Sc on Hf's site near the interface of amorphous HfO2 on amorphous InGaZn4O7, 0.7 Å into the amorphous HfO2 from interface 1, at a site bonded to 5 O by TASK (remark: one site in one model; a metastable level in HSE06; involves a charge at which the stack's own anions bond to each other; the same calculation in HSE06 missed its lab check) → E(+1/0) − EV, with EV of amorphous InGaZn₄O₇ 0.48 eV
In_i near the a-Al₂O₃/a-InGaZn₄O₇ interface, within amorphous InGaZn₄O₇, 0.7 Å off interface 2, attached to 5 O in charge state q = +3, to 5 O in charge state q = +1 by HISS (remark: one site in one model; one charge is only metastable; the glass itself may hold the carrier; includes a wider rearrangement of the stack; the defect moves or rebonds away from this site; not converged with the cell's size; the same calculation in HSE06 missed its lab check) → E(+3/+2) − EV, with EV of amorphous InGaZn₄O₇ 3.66 eV